PBE+D3 run on Al2NP [#156], under an applied pressure of 10 GPa finished: cell volume per atom = 13.9 Å3/atom
PBEsol run on Sn2CuAuAg4 [#38] finished: near-Fermi-level density of states (DOS, window half-width ≈ 0.2 eV) = 0.269 states/eV per atom
r2SCAN+D3(BJ) run on ZrSiP2I2 [#6], under an applied pressure of 0.5 GPa finished: lattice constant a = 6.675 Å, b-axis length = 3.707 Å, unit-cell edge length c = 7.088 Å, D_calc = 4.130 g/cm³, mean nearest-neighbour distance = 2.465 Å, ⟨d⟩ from the Zr site to its 8 NNs = 2.853 Å
LDA run on yttrium hexaboride [#221] finished: lowest optical phonon frequency at Γ (imaginary shown as negative) = 109.5 cm^-1
SevenNet-l3i5 (machine-learned potential) run on Ga4AlAs3Sb2 [Cm] finished: G_Hill = 24.81 GPa, aggregate Young's modulus Y (VRH) = 64.18 GPa
PBE run on Co3LiO6 [#12] finished: magnetic moment per atom = 0.20 μB/atom
PW91 run on MgAgZn2 [Fm-3m], at 12 GPa finished: near-Fermi-level density of states (DOS, window half-width ≈ 0.2 eV) = 0.205 states/eV per atom, average electron speed at the Fermi level = 13.09 10⁵ m/s
PET-OMAD-S (machine-learned potential) run on BiAlNb6 [#200] finished: cell volume per atom = 17.9 Å3/atom
PBE run on Mn3NiN [P4/mmm], +1% uniaxial strain along [110] finished: magnetic moment per atom = 0.94 μB/atom
r2SCAN run on InY2 [#194] finished: calculated energy band gap = 0.00 eV
PBE run on zinc metasilicate [#12], under biaxial strain of -2.4% in the (010) plane (remark: doubtful) finished: energy relative to the unstrained structure = 14.41 meV atom⁻¹
PBEsol run on BiSbSe2Te, two-dimensional (2D) nanosheet finished: calculated lowest direct band-gap energy E_dir = 1.147 eV
rev-vdW-DF2 run on WSeTe [#187], under biaxial strain of +0.75% in the (0001) plane finished: cell volume per atom = 23.9 Å3/atom
r2SCAN+D3(BJ)-ATM run on SnSi3O8 [Cmmm] finished: cell volume per atom = 8.8 Å3/atom
r2SCAN run on SnSi11 [#21], under an applied pressure of 3 GPa finished: near-Fermi-level density of states (DOS, window half-width ≈ 0.4 eV) = 0.335 states/eV per atom
PBEsol run on Ni2Pd2SiGe3 [#6], -3% (001) biaxial strain, out-of-plane dimension fixed finished: near-Fermi-level density of states (DOS, window half-width ≈ 0.2 eV) = 0.307 states/eV per atom, energy relative to the unstrained structure = 31.49 meV atom⁻¹, average in-plane stress (σxx + σyy)/2 (tensile > 0) = -12.65 GPa